First-principles data

Task: estimate the ωB97M-V//ωB97X-D3(BJ) result for gaseous Pt(CO)3(PMe3) (name: tricarbonyl(trimethylphosphine)platinum).
Answer: energy change of the cation on relaxation from the neutral geometry -0.66 eV

Q: What does ωB97M-V//ωB97X-D3(BJ) give for gaseous NiMe2(cod) (name: (1,5-cyclooctadiene)dimethylnickel)?
A: The energy of the optimised, rearranged cation relative to the vertically ionised molecule is -1.88 eV.

Task: estimate the ωB97M-V//ωB97X-D3(BJ) result for gaseous W(CO)5(NMe3) (name: pentacarbonyl(trimethylamine)tungsten).
Answer: energy change of the cation on relaxation from the neutral geometry -0.26 eV and negative-ion energy change on relaxing from the neutral's geometry -0.33 eV